Si2N2O (Cmc2_1, orthorhombic), sinoite structure (c < b < a), shear system (001)[010], all other stresses zero; r2SCAN; strain along the plane normal under 1.4% shear: 0.0 %; strain along the plane normal under 3.5% shear: 0.1 %; strain along the plane normal under 7% shear: 0.3 %; strain along the plane normal under 10.5% shear: 0.6 %; strain along the plane normal under 14% shear: 1.0 %; strain along the plane normal under 17.5% shear: 1.4 %
first transition state in the aqueous cleavage of the Si-H bond of Si(SiH3)3-H (a cluster model of silicon) by HF2⁻, 4 further explicit waters, etchant at 1 mol/L, associative path; at this point: Si-F forms and 2 H transfers; B3LYP-D4/C-PCM; Si(central)–H(leaving) bond length: 1.488 Å; modulus of the imaginary frequency ω_i: 117 1/cm; silicon–fluorine separation along the forming bond: 2.070 Å; entering group–reaction centre–leaving group angle: 83 degrees
wurtzite AlN, scandium-lithium pair (Sc_Al–Li_Al), charge +1, spin 3/2, about Cs symmetry, nucleus: N with 2 Al at 1.86 Å, 1 Li at 1.99 Å and 1 Sc at 2.03 Å, 3.28 Å from the atom with the most spin; HSE06; atomic p spin population ρ_p (PAW sphere): 0.186 electrons
SnS-type monolayer of SnGeTe2 (Ge and Te above, Sn and Te below), polar initial guess, then relaxed; r2SCAN+rVV10 (remark: not checked against measurements); d_min(Sn–Te) for Sn with CN = 5: 2.89 Å; max. Sn-Te distance (Sn CN = 5): 3.34 Å; d_min(Ge–Te) for Ge with CN = 5: 2.72 Å; max. Ge-Te distance (Ge CN = 5): 3.52 Å
TaBr5 on Si-terminated TaSi2(10-12) with 6.5 preadsorbed CH3 per nm², 1.53 nm² surface supercell; rev-vdW-DF2 (remark: this method missed its lab check on clean surfaces; the surface itself rearranges; an adsorbed state may be short-lived; the clean surface was searched harder than the layer; it binds differently on the clean surface); change in adsorbate binding energy from the clean surface (positive = weakened, negative = strengthened): 1.45 eV
amorphous In-Ga-Zn oxide (In:Ga:Zn = 1:1:4), Ga atom (with a share of the trapped electrons; neighbours O at 1.91, 1.91 and 1.93 Å; nearest metal Zn at 2.56 Å; 1.54 Å from the defect) at an O vacancy (charge 0; the missing O was bonded to 1 Ga and 2 Zn; nearest metals Ga at 1.5 Å, Zn at 1.7 Å, Zn at 2.2 Å, Zn at 3.1 Å and Zn at 3.2 Å); LAK ΔSCF on r2SCAN geometries (remark: not checked against measurements; a learned potential made the glass); XPS chemical shift ΔE_b of the Ga 2p level relative to its mean in the defect-free film: -0.26 eV
amorphous In-Zn oxide (In:Zn = 2:1), O atom (bonded to 3 In; 3.50 Å from the defect) at an O vacancy with one H 4.4 Å away (charge -1; as H on metal; the missing O was bonded to 2 In and 2 Zn; the metals nearest to the vacant site are In at 1.8 Å, In at 2.0 Å, Zn at 2.2 Å, Zn at 3.2 Å and In at 3.5 Å); LAK on r2SCAN geometries (remark: such values missed their lab check; a learned potential made the glass; the structure isn't a minimum in HSE06; it may ionize in a larger cell; metals trap two of the electrons, and in HSE06 such forms are almost never as stable as charge +1); C_Q(¹⁷O): 4.66 MHz
the aqueous oxidation of the Si-C bond of Si(OH)2F-CH3 (a cluster model of a low-k organosilicate) by peracetic acid, 3 further explicit waters, etchant at 1 mol/L, multistep oxidation; LC-ωPBE-D3(BJ)/SMD//B3LYP-D4 (remark: this method missed its lab check; in ωB97M-V/SMD it lies below a neighboring minimum, so is no barrier from that side); ΔG‡(TS1) vs. separated reactants (Si–O formation + H transfer, 25 °C): 62.9 kJ mol⁻¹
Co/Si-terminated CoSi(100) with N in a subsurface interstitial position, N coverage 10.3 atoms/nm² (8 per cell), most weakly bound atom at its most stable site 2.15–4.3 Å below the surface, the rest staying adsorbed; rev-vdW-DF2 (remark: a whole plane shifted sideways, so it may depend on the slab's size; metastable, as a structure with a displaced host atom lies over 1 eV lower); max. host atom displacement (combined effect of all N in the cell): 1.58 Å; elastic energy stored in the cell's host lattice by all its nitrogen atoms: 7.36 eV
In2O3 in the amorphous phase, O atom (bonded to 3 In; 3.49 Å from the defect) at interstitial H (charge -1; as a hydroxyl; nearest metals In at 2.7 Å, In at 2.8 Å, In at 2.9 Å, In at 3.2 Å and In at 3.7 Å); LAK on r2SCAN geometries (remark: such values missed their lab check; a learned potential made the glass; metals trap two of the electrons, and in HSE06 such forms are almost never as stable as charge +1); C_Q(¹⁷O): 4.50 MHz
amorphous In-Ga-Zn-O (In:Ga:Zn = 2:3:1), O atom (bonded to 1 In, 1 Ga and 1 Zn; 3.79 Å from the defect) at an O vacancy with one H 3.4 Å away (charge -1; as H on metal; the missing O was bonded to 2 In, 1 Ga and 1 Zn; the metals nearest to the vacant site are In at 1.5 Å, In at 1.8 Å, In at 2.6 Å, In at 2.8 Å and Ga at 3.4 Å); HSE06 on r2SCAN geometries (remark: such values missed their lab check; a learned potential made the glass; metals trap two of the electrons, and in HSE06 such forms are almost never as stable as charge +1); C_Q(¹⁷O): -5.07 MHz
monoclinic HfO2 (P2_1/c, monoclinic), sulfur-calcium pair (S_O–Ca_Hf), charge -1, spin 1/2, on the O site with 3 Hf at a mean 2.08 Å, about C1 symmetry, nucleus: O with 3 Hf at 2.08 to 2.15 Å, 2.57 Å from the atom with the most spin; DD-PBE0 on HSE06 geometries (remark: this charge is never the stable one; the sign means little, as η is near 1); eQV_zz/h at the ¹⁷O nucleus: -1.36 MHz
gaseous TiCpMe, name: (cyclopentadienyl)(methyl)titanium; G0W0@ωB97X-D3(BJ)//ωB97X-D3(BJ) (remark: not checked against measurements); E_B of occupied level 13 (numbered from the HOMO, degenerate levels grouped): 22.7 eV; E_B of occupied level 14 (numbered from the HOMO, degenerate levels grouped): 27.1 eV
gas-phase formation of AlH(CH3)Cl and Si(CH3)4 from AlH(CH3)2 and SiCl(CH3)3 via ligand exchange; PBE0-D3(BJ)//ωB97X-D3(BJ) (remark: not checked against measurements); ΔH‡(298 K) relative to separated reactants on the singlet surface: 76.7 kJ mol⁻¹
Si(100)-(2×1):H with one H bonded to each Si of every dimer, band of the antisymmetric C-H stretch of CH2 bonded to C and N (3 modes per cell) at the reacting site after the step Si-H* + Hf(NEt2)4 → Si-Hf(NEt2)3* + HNEt2, 1.2 nm² supercell; rev-vdW-DF2 (remark: not checked against measurements; the product may have lower forms); infrared band strength per cell for out-of-plane polarisation: 24 km/mol
clean W(110) surface, N atom (bonded to 2 C and Ti) of intact adsorbed Ti(NMe2)4, areal coverage of 0.88 per square nanometer; r2SCAN ΔSCF on r2SCAN+rVV10 geometries (remark: not checked against measurements; at best metastable, as a reacted form is lower); initial-state part of the N 1s shift (relative to N bonded to 2 C and Ti in gaseous Ti(NMe2)4, after adding the adsorbate-free surface's work function): 1.71 eV